Task: estimate the DFT-HSE06 result for Ca₂Pd₂In (space group C2/c, no. 15) (structure optimized with r2SCAN, axes chosen so that a > c > b).
Answer: ρ×λ figure of merit (constant mean free path, from the isotropic average of the conductivity tensor) 31.7 ×10⁻¹⁶ Ω m²